DFT results

[r2SCAN meta-GGA] Ni3Rh4Ge (space group I4/mmm): net magnetic moment μ = 0.68 μ_B/atom
[r2SCAN meta-GGA] La2Ir4Sb3As (space group P-4m2, no. 115): ρ = 11.7 g/cm³
[HSE06 hybrid DFT] Ba3Mn2V4O14F2 (space group C2/m, no. 12): computed band gap = 3.91 eV
[r2SCAN meta-GGA] YScS (space group Pmmn, no. 59): Y 4d partial density of states at the Fermi level per eV per Y atom = 0.87, Sc 3d partial density of states at the Fermi level per eV per Sc atom = 0.76, S 3p partial density of states at the Fermi level per eV per S atom = 0.049
[r2SCAN+rVV10] Rb3Ce2PaSe6 (space group C2/m): total DOS at the Fermi energy calculated with SOC = 0.65 per eV per atom
[r2SCAN meta-GGA] LaIrIn2 (space group Cmcm): mean ε2 over 800–2500 nm (interband only, no Drude term) = 23
[r2SCAN+rVV10] Ba2ZnGeO (space group P2_1/m, no. 11): average atomic basin volume of barium from Bader analysis = 28.1 Å³, average atomic basin volume of zinc from Bader analysis = 18.3 Å³, average atomic basin volume of germanium from Bader analysis = 37.8 Å³, average atomic basin volume of oxygen from Bader analysis = 16.7 Å³
[r2SCAN meta-GGA] Hf4Fe4Ge7 (space group I4/mmm, no. 139): Fe–Ge nearest-neighbor distance = 2.46 Å, shortest Ge–Ge bond length = 2.50 Å, Hf–Ge nearest-neighbor distance = 2.71 Å
[r2SCAN+rVV10] RbAgPuTe3 (space group Cmcm, no. 63): density-of-states mass of conduction electrons = 11 m0, effective conduction band density of states (300 K) = 9.1e+20 per cm³, energy difference from the first conduction band to the next with the same spin = 0.00 eV, hole mass = 1.8 m0, density-of-states mass m_d* for holes = 4.0 m0, effective density of states at the valence band edge at 300 K = 2e+20 per cm³
[r2SCAN meta-GGA] La3Ag2Zn2Si4 (space group Immm, no. 71): average atomic basin volume of lanthanum from Bader analysis = 22.6 Å³, average atomic basin volume of silver from Bader analysis = 23.5 Å³, average atomic basin volume of zinc from Bader analysis = 15.6 Å³, average atomic basin volume of silicon from Bader analysis = 22.1 Å³
[HSE06 hybrid DFT] Fr4ICl3 (space group Cmmm): computed band gap = 4.77 eV
[r2SCAN+rVV10 shifted to the HSE06 gap] TlScI4 (space group C2/m, no. 12): long-wavelength refractive index = 2.28, ion-clamped dielectric constant = 5.18, refractive index at 589 nm = 2.47, double refraction at long wavelengths = 0.201, birefringence Δn at 589 nm = 0.317, photon energy hν at the 1 per micron onset of direct absorption = 2.50 eV